Compound; Space group; System; Method; Remark; E_form [eV]
Ge2Si; P3m1; neutral silicon vacancy (V_Si) (site 2 of 4), 36-atom cell, Si-rich; DFT-PBE; -; 2.19
R8 elemental silicon; -; neutral silicon interstitial (Si_i), 32-atom cell, from the pure elements; SCC-DFTB (tight binding); -; 4.07
SrFe2As2 (strontium iron arsenide); I4/mmm; neutral arsenic on the iron site (As_Fe), 25-atom cell, from the pure elements; DFT-PBE; doubtful; 2.16
MgO8W2Zn; P2; neutral tungsten vacancy (V_W) (site 1 of 2), 24-atom cell, from the pure elements; DFT-PBE; -; 17.15
GaAs; P3m1; neutral Cu interstitial, 36-atom cell, Ga-rich; DFT-PBE; doubtful; 1.57
ordered Ba0.1Sr0.1Ca0.8; P4/m; neutral calcium interstitial (Ca_i), 30-atom cell, from the pure elements; PBE+D3(BJ); doubtful: it includes the strain energy of another functional's geometry; 1.92
willemite-II trisilicon tetranitride; -; neutral silicon vacancy (V_Si), 28-atom cell, Si-rich; DFT-r2SCAN; -; 10.56
bixbyite In2O3; Ia-3; neutral H interstitial, 40-atom cell, In-rich; DFT-PBEsol; doubtful; 0.13
Hf3ZrO8; P-42m; neutral Zr vacancy, 48-atom cell, from the pure elements; DFT-PBE; -; 13.22
Au; Fm-3m; neutral Au interstitial, 27-atom cell, from the pure elements; PET-OMat-S (machine-learned potential); doubtful: the cell, or its vacuum, may be too small for this result; 4.64
ordered Sn0.0625Ge0.9375; P3m1; neutral germanium vacancy (V_Ge) (site 6 of 15), 48-atom cell, Sn-rich; LAK; doubtful: it includes the strain energy of another functional's geometry; 2.63
AlIn2O6Sc; R3; neutral aluminum on the scandium site (Al_Sc), 40-atom cell, from the pure elements; PW91; doubtful: it includes the strain energy of another functional's geometry; 1.26
C4Ti3W; R-3m; neutral carbon vacancy (V_C) (next to 3 Ti and 3 W), 32-atom cell, from the pure elements; r2SCAN+D3(BJ)-ATM; -; 0.36
AgAlCu; Imm2; neutral silver vacancy (V_Ag), 27-atom cell, from the pure elements; DFT-r2SCAN; doubtful: it includes the strain energy of another functional's geometry; 0.76
C15 Cu2Mg; -; neutral magnesium on the copper site (Mg_Cu), 24-atom cell, Cu-rich; SCAN; doubtful: it includes the strain energy of another functional's geometry; 0.85
Al3As2Ga2P3; Imm2; neutral gallium on the aluminum site (Ga_Al) (site 2 of 2), 30-atom cell, from the pure elements; SevenNet-0 (machine-learned potential); -; 0.35
sylvite (muriate of potash); -; neutral interstitial oxygen atom (O_i), 32-atom cell, Cl-rich; SevenNet-0 (machine-learned potential); -; 1.17
L11 PdPt; -; neutral palladium vacancy (V_Pd), 32-atom cell, Pd-rich; DFT (LDA); doubtful: it includes the strain energy of another functional's geometry; 1.31
LuInAsCl; -; neutral Cl vacancy in a sheet, 36-atom cell, from the pure elements; WC; doubtful: it includes the strain energy of another functional's geometry; 4.54
SbSeI (antimony selenide iodide); Pnma; neutral selenium vacancy (V_Se), 24-atom cell, from the pure elements; DFT (LDA); doubtful: it includes the strain energy of another functional's geometry; 1.40
ilmenite-type ZnSiO3; R-3; neutral Zn-on-Si antisite, 40-atom cell, from the pure elements; DFT-PBE; -; 7.16
α-zirconium monosilicide; Pnma; neutral silicon interstitial (Si_i), 32-atom cell, Si-rich; DFT-PBEsol; -; 3.98
AlCu; C2/m; neutral Al-on-Cu antisite, 36-atom cell, Al-rich; DFT-r2SCAN; doubtful: it includes the strain energy of another functional's geometry; -0.49
BrC2ILa2; -; neutral lanthanum vacancy (V_La) (5-fold site) in a sheet, 24-atom cell, from the pure elements; DFT-PBEsol; -; 4.74
ordered SnS1.5Se0.5; P3m1; neutral sulfur interstitial (S_i), under +1% of biaxial strain in the (0001) plane, 24-atom cell, from the pure elements; optB86b-vdW; doubtful: it includes the strain energy of another functional's geometry; 1.31
h-MgO; P63/mmc; neutral Mg interstitial, 32-atom cell, O-rich; DFT-PBE; -; 11.42
B8 aluminium arsenide; -; neutral aluminum interstitial (Al_i), 72-atom cell, As-rich; SevenNet-l3i5 (machine-learned potential); -; 1.93
Fe3Li4MoP4; Amm2; neutral lithium vacancy (V_Li) (next to 4 Fe and 5 P), 24-atom cell, from the pure elements; DFT-PBE; -; 1.59
Al4GaInN6; Cm; neutral interstitial copper atom (Cu_i), 36-atom cell, from the pure elements; DFT-PBE; doubtful: it includes the strain energy of another functional's geometry; 6.16
ZrAl3; C2/m; neutral Zr vacancy, 32-atom cell, Al-rich; DFT (LDA); doubtful: it includes the strain energy of another functional's geometry; 1.08
B2Co2La; I4/mmm; neutral cobalt vacancy (V_Co), 25-atom cell, from the pure elements; DFT-PBEsol; -; 3.41
PdPtSi2; Pmn2_1; neutral interstitial oxygen atom (O_i), 32-atom cell, from the pure elements; DFT (LDA); -; -1.11